* CoCu (Pm-3m, #221): TM density of states within about 0.2 eV of the Fermi level 0.870 states/eV per atom, mean Fermi velocity 3.408 10⁵ m/s, spin polarisation near the Fermi level -61.47 %, largest spin moment on one atom 1.534 μB
* Ga3BSb4 (R3m, #160): PBEsol density of states within about 0.2 eV of the Fermi level 0.043 states/eV per atom
* BaGa4Zn3 (P4/mmm, #123): AM05 density of states within about 0.2 eV of the Fermi level 0.401 states/eV per atom
* LaNiBi (P63/mmc, #194): optB88-vdW density of states within about 0.2 eV of the Fermi level 0.532 states/eV per atom